Simulation summary

According to HSE06 on r²SCAN geometries, an O atom (bonded to 1 Ga and 2 Zn; 3.07 Å from the defect) at interstitial H (charge +1; as a hydroxyl; nearest metals Zn at 2.6 Å, Ga at 2.7 Å, In at 2.7 Å, Zn at 2.7 Å and Zn at 2.8 Å) in amorphous InGaZnO4 (cooled at 270 K/ps) (remark: such values missed their lab check; a learned potential made the glass) has a quadrupole coupling C_Q of ¹⁷O of 5.38 MHz.